triclinic (O2)RhF6 (P-1) by r²SCAN+rVV10 → electronic DOS at the Fermi energy 0.27 per eV per atom
Ba4PtN (C2/m) by r²SCAN+rVV10 → electronic DOS at the Fermi energy 0.48 per eV per atom
monoclinic Gd2CoGe2 (C2/m) by r²SCAN → electronic DOS at the Fermi energy 0.54 per eV per atom
orthorhombic LuNpON (Pmma) by r²SCAN → electronic DOS at the Fermi energy 0.18 per eV per atom
tetragonal U2N2Te (I4/mmm) by r²SCAN → electronic DOS at the Fermi energy 0.42 per eV per atom
monoclinic Ti2Pd4In3 (C2/m) by r²SCAN → electronic DOS at the Fermi energy 0.63 per eV per atom
tetragonal UFe5Si3 (P4/mmm) by r²SCAN → electronic DOS at the Fermi energy 0.69 per eV per atom